We ran r2SCAN+rVV10 on NaCrGeS₃ (P2₁/m) and found that its c-axis hole effective mass is 0.78 m0, its hole eff. mass (b direction) is 1.1 m0 and its m_h* (⊥ bc plane) is 3.3 m0.
When KTl₃Cl₄ (Cmmm) is calculated with r2SCAN+rVV10, the V/N is 31.8 Å3/atom.
When VCrRhIr (Pmmm) is calculated with r2SCAN, the imaginary part of the dielectric constant due to interband transitions at 3 eV is 25 and the imaginary part of the dielectric constant due to interband transitions at 5 eV is 9.7.
When Ca₃BiO₆ (R3̄) is calculated with r2SCAN, the average Bader volume of Ca is 12.3 Å³, the average Bader volume of Bi is 12.7 Å³ and the average Bader volume of O is 17.0 Å³.